First-principles data

With r2SCAN meta-GGA, we obtain for a (101̄0)-oriented surface of Ti₆GeSi₂ in P6̄2m, #189 (17.8 Å thick layer) a surface formation energy of 2.48 J m⁻².
With DFT (PBEsol), we obtain for the (110) surface of Zr3GeO in Cmcm (10.1 Å film) a surface formation energy of 2.02 J m⁻².
Calculations on the (10-10) surface of W2Co3Ni3 in R32 (9.7 Å film) with r2SCAN+rVV10 (remark: doubtful: it includes the strain energy of another functional's geometry) yield a surface formation energy of 3.31 J m⁻².
Calculations on a (001)-oriented surface of MgRuO₄ in P2/c, #13 (10.1 Å thick layer) with HSE03 (remark: doubtful: it includes the strain energy of another functional's geometry) yield a surface formation energy of 0.63 J m⁻².
Calculations on a (010)-oriented surface of PtNiCu₆ in C2/m, #12 (7.3 Å thick layer) with r2SCAN meta-GGA yield a surface formation energy of 1.88 J m⁻².
With DFT (PBEsol), we obtain for a (101̄0)-oriented surface of Sc₂HfZn₆ in P6/mmm, #191 (19.3 Å thick layer) a surface formation energy of 1.66 J m⁻².
Calculations on a (110)-oriented surface of RuIr₄ in I4/m, #87 (8.5 Å thick layer) with SCAN+rVV10 (remark: doubtful: it includes the strain energy of another functional's geometry) yield a surface formation energy of 3.92 J m⁻².
With PET-OMat-S (machine-learned potential), we obtain for the (11-20) surface of NbWSi2C4 in P3m1 (6.3 Å film) a surface formation energy of 1.85 J m⁻².
With DFT-LDA, we obtain for a (001)-oriented surface of CoCu₃Sn₆ in P2₁/c, #14 (4.6 Å thick layer) (remark: doubtful: it includes the strain energy of another functional's geometry) a surface formation energy of 1.03 J m⁻².
With PET-OMat-S (machine-learned potential), we obtain for a (110)-oriented surface of Fe₄Pt₅ in I4/mmm, #139 (22.7 Å thick layer) a surface formation energy of 2.28 J m⁻².
With MACE-MPA-0 (machine-learned potential), we obtain for the (100) surface of V4FeGe3 in I4/mcm (9.4 Å film) a surface formation energy of 2.27 J m⁻².
With BEEF-vdW, we obtain for the (100) surface of ZrPd2Cu in I4/mmm (3.9 Å film) (remark: doubtful: it includes the strain energy of another functional's geometry) a surface formation energy of 1.78 J m⁻².
With PET-OMat-S (machine-learned potential), we obtain for a (100)-oriented surface of Na₃CrO₄ in I4̄2m, #121 (12.5 Å thick layer) a surface formation energy of 0.68 J m⁻².
With DFT (PBEsol), we obtain for a (110)-oriented surface of L21 YPd₂Sn (9.5 Å thick layer) a surface formation energy of 1.13 J m⁻².
Calculations on a (110)-oriented surface of CoNi₅ in P4/mmm, #123 (6.9 Å thick layer) with PET-OMat-S (machine-learned potential) yield a surface formation energy of 2.47 J m⁻².
With r2SCAN meta-GGA, we obtain for a (100)-oriented surface of Mg₂LaPt₂ in I4/mmm, #139 (4.1 Å thick layer) a surface formation energy of 1.12 J m⁻².
With DFT (PBEsol), we obtain for a (110)-oriented surface of MgTiIrGa in F4̄3m, #216 (6.6 Å thick layer) a surface formation energy of 1.76 J m⁻².
Calculations on a (001)-oriented surface of Ti₂TaW₂Mo₄ in C2/m, #12 (20.1 Å thick layer) with EAM (force field) yield a surface formation energy of 1.72 J m⁻².
With DFT (PBEsol), we obtain for a (112̄0)-oriented surface of NiAgF₂ in R3̄m, #166 (8.7 Å thick layer) a surface formation energy of 0.62 J m⁻².
Calculations on a (100)-oriented surface of LuCuAs₂ in P4/nmm, #129 (9.5 Å thick layer) with vdW-DF (remark: doubtful: it includes the strain energy of another functional's geometry) yield a surface formation energy of 1.08 J m⁻².
Calculations on a (100)-oriented surface of ordered MgS₀.₈Se₀.₂ in I4/mmm, #139 (7.4 Å thick layer) with r2SCAN meta-GGA yield a surface formation energy of 0.90 J m⁻².
Calculations on the (001) surface of SrRuPb2O6 in P21/c (16.6 Å film) with r2SCAN meta-GGA (remark: doubtful: it includes the strain energy of another functional's geometry) yield a surface formation energy of 0.69 J m⁻².
With HSE06 hybrid DFT, we obtain for a (010)-oriented surface of La₆GeTe₅ in C2/m, #12 (13.5 Å thick layer) (remark: doubtful: it includes the strain energy of another functional's geometry) a surface formation energy of 0.64 J m⁻².
Calculations on a (010)-oriented surface of YWO₄ in Cmmm, #65 (10.3 Å thick layer) with MACE-MPA-0 (machine-learned potential) yield a surface formation energy of 0.67 J m⁻².
With HSE06 hybrid DFT, we obtain for the (100) surface of BaAu3Ge in I4mm (9.5 Å film) (remark: doubtful: it includes the strain energy of another functional's geometry) a surface formation energy of 0.63 J m⁻².
Calculations on a (100)-oriented surface of Ca₃Ir₂B in C2/c, #15 (13.4 Å thick layer) with HSE06 hybrid DFT (remark: doubtful: it includes the strain energy of another functional's geometry) yield a surface formation energy of 1.06 J m⁻².
With PET-MAD-S 1.6 (machine-learned potential), we obtain for a (100)-oriented surface of Ga₂AlN₂P in Imm2, #44 (6.8 Å thick layer) a surface formation energy of 1.07 J m⁻².
With BLYP, we obtain for the (101) surface of LaInOSe2 in P4/nmm (7.8 Å film) (remark: doubtful: it includes the strain energy of another functional's geometry) a surface formation energy of 0.29 J m⁻².
With r2SCAN-L, we obtain for a (112̄0)-oriented surface of Ba₂PtCuZn₆ in R3̄m, #166 (9.9 Å thick layer) (remark: doubtful: it includes the strain energy of another functional's geometry) a surface formation energy of 0.76 J m⁻².
With rMS-RPBEl, we obtain for a (101̄0)-oriented surface of Sc₆IrSb₂ in P6̄2m, #189 (13.2 Å thick layer) (remark: doubtful: it includes the strain energy of another functional's geometry) a surface formation energy of 0.97 J m⁻².
With SCAN, we obtain for a (101̄0)-oriented surface of Ta₂Nb in P3̄m1, #164 (12.0 Å thick layer) a surface formation energy of 2.83 J m⁻².
Calculations on a (100)-oriented surface of CdZn₂S₃ in Imm2, #44 (5.8 Å thick layer) with rev-vdW-DF2 (remark: doubtful: it includes the strain energy of another functional's geometry) yield a surface formation energy of 0.59 J m⁻².